Task: estimate the scalar-relativistic Hartree-Fock result for a single gas-phase pair of neutral Br and Ta atoms (lowest-energy electronic solution found, vs. two non-interacting atoms) (remark: not checked against measurements; lacks spin-orbit coupling, which matters here).
Answer: E_int at R = 1.1 Å 137.1 eV, E_int at R = 1.2 Å 90.63 eV, E_int at R = 1.3 Å 59.99 eV, E_int at R = 1.4 Å 39.25 eV, E_int at R = 1.5 Å 25.38 eV and E_int at R = 1.6 Å 15.96 eV

Q: What does HSE06 + transition-state theory with a kT/h prefactor give for a Ge dangling bond (backed by three O) near the interface of GeO2 on Ge(001) (3.7 Å into the amorphous GeO2 from interface 2, total charge 0, reaction: Ge-H + H′2 → Ge-H′ + HH′) (remark: one path at one site in one model; not checked against measurements)?
A: The order of magnitude, log10(k/s⁻¹), of the forward rate with zero-point vibrational energy correction at 125 °C is -28.7 and the order of magnitude, log10(k/s⁻¹), of the forward rate with zero-point vibrational energy correction at 400 °C is -11.5.

Q: What does rev-vdW-DF2 give for AlH(hfac) on Ru(0001) (hfac: hexafluoroacetylacetonate)?
A: The d_max(O-C) within the adsorbate is 1.44 angstrom, the longest C-C bond length in the adsorbate is 1.52 angstrom and the d_max(C-F) within the adsorbate is 1.37 angstrom.

Q: What does LDA on PBEsol geometries give for amorphous Al8Mo3 (a-Al8Mo3) (melt-quench model) (remark: a learned potential made the glass)?
A: The density of states at the Fermi energy N(EF) is 0.45 states/(eV atom) and the energy above the C2/m crystal is 0.276 eV/atom.

Task: estimate the LAK on r2SCAN geometries result for an O atom (neighbours Ga at 1.84 Å (which has 4 O), Zn at 2.04 Å (5 O), In at 2.15 Å (5 O), In at 2.50 Å (5 O); 2.38 Å from the defect) at an O vacancy holding one H (charge +1; as H on metal; the missing O was bonded to 3 Ga and 1 Zn; nearest metals Ga at 2.1 Å, Zn at 2.2 Å, Ga at 2.4 Å, Ga at 2.5 Å and Ga at 3.1 Å) in underdense amorphous InGaZnO4 of density 5.53 g/cm³ (remark: such values missed their lab check; a learned potential made the glass; the structure isn't a minimum in HSE06).
Answer: ¹⁷O C_Q 3.36 MHz and asymmetry parameter of the nuclear quadrupole interaction 0.68

Task: estimate the PBE0-D3(BJ)//ωB97X-D3(BJ) result for the reaction (SiH3)2O(g) + e⁻ → SiH3⁻(g) + SiH3O(g) (remark: not checked against measurements).
Answer: thermochemical threshold at 0 K 3.89 eV

Q: What does ωB97M-V with measured sublimation enthalpies and rev-vdW-DF2's formation energy of the solid give for the reaction Co(acac)3(g) + 9/2 SiH2I2(g) → CoSi2(s) + 5/2 SiI2(g) + 9/2 C2H2(g) + 6 CO(g) + 21/2 H2(g) + 4 I(g) (acac: acetylacetonate) (remark: this method missed its lab check)?
A: The reaction enthalpy ΔH at T = 298 K is 24.92 eV.

Task: estimate the HSE06 on r2SCAN+rVV10 geometries result for (La, Nb):HfO2, antipolar orthorhombic Pbca, La/(all cations) = 12.5%, Nb/(all cations) = 12.5% (fully relaxed Hf24La4Nb4O64 supercell, one special quasi-random structure) (remark: not checked against measurements).
Answer: highest occupied level relative to that of the polar Pca2_1 phase, aligned at the anions 0.13 eV and conduction band minimum relative to that of the polar Pca21 phase (aligned at the anions) -0.26 eV

Q: What does r2SCAN meta-GGA give for an O atom (bonded to 1 Al at 1.82 Å, 2 Ti at 1.99 to 2.23 Å and 1 Hf at 2.08 Å; 1.0 Å outside the electrode's outer plane) in a stack of amorphous HfO2 capacitor with Ti3AlC(001) electrodes (remark: one small model of the interface; the stack's own moments are left out)?
A: The topological (Bader) charge of O in the ground state is -1.50 e.

Task: estimate the RPBE result for the Σ17 STGB with boundary plane (223) and tilt axis [1-10] in cubic rock-salt TaC (remark: not checked against measurements).
Answer: separation work 4.06 J/m²

Task: estimate the DFT (PBEsol) result for Al on Ga's site next to a vacancy of Ga in zinc-blende GaP (F-43m) (in the lowest form on its migration path) (remark: a rival form or path lies close; not checked against measurements).
Answer: relaxation volume ΔV_rel of the -3 charge state, Fermi energy at the valence band edge -15.8 Å3 and Ω_rel for q = -3 with EF at the conduction-band minimum -5.6 Å3

Q: What does rev-vdW-DF2 give for Cr_ad on free-standing ML h-BN (remark: such values missed their lab check)?
A: The (+/0) charge transition level above the VBM is 0.88 eV and the Fermi-level position of the +1/0 charge-state transition, with the vacuum level as zero is -5.09 eV.

Q: What does scalar-relativistic Hartree-Fock give for a single gas-phase pair of neutral Mn and Kr atoms (lowest-energy electronic solution found, vs. two non-interacting atoms) (remark: not checked against measurements)?
A: The E_int at R = 1.2 Å is 58.07 eV, the E_int at R = 1.3 Å is 40.58 eV, the E_int at R = 1.4 Å is 28.57 eV, the E_int at R = 1.5 Å is 20.40 eV, the E_int at R = 1.6 Å is 14.76 eV and the E_int at R = 1.8 Å is 7.896 eV.

Q: What does ωB97M-V//ωB97X-D3(BJ) give for RhOF2⁻(g) → RhOF⁻(g) + F(g) (remark: not checked against measurements)?
A: The energy of dissociation at 0 K is 3.75 eV.

Q: What does rev-vdW-DF2//r2SCAN+rVV10 give for the etch step (*Si)(*SiF)2SiF + MeOH(g) → (*Si)(*SiF)2Si(OCH3) + HF(g) (MeOH replacing F) on (110) surface of silicon with every outermost atom terminated by a single fluorine atom (supercell cross-section 1.25 nm²) (remark: not checked against measurements)?
A: The adsorption energy ΔE_ads of the unreacted species (more negative = more strongly bound) is -0.51 eV, the ΔE (separated reactants → separated products) is 0.06 eV, the energy of reaction from infinitely separated reactants to surface-bound products prior to desorption is 0.13 eV and the desorption energy E_des of the volatile product is -0.06 eV.

Q: What does r2SCAN meta-GGA give for (O2)_i in amorphous In–Ga–Zn–O (In:Ga:Zn = 1:3:6) (adjacent to a void, where the charge 0 state is a triplet O2 molecule with no metal bound to either O) (remark: a learned potential made the glass; not checked against measurements, and a related check on crystals missed; one site in one model; includes a lasting rearrangement of the glass)?
A: The (0/2-) charge transition level below the CBM is 0.57 eV, the (0/-) charge transition level below the CBM is 0.67 eV and the (-/2-) charge transition level below the CBM is 0.48 eV.